Calculated properties

crystal, space group, theory, mixing energy relative to InAs and AlAs in the P3m1 structure [meV atom⁻¹]
Al2InAs3, Cmc21, PET-OMat-S (machine-learned potential), 1.971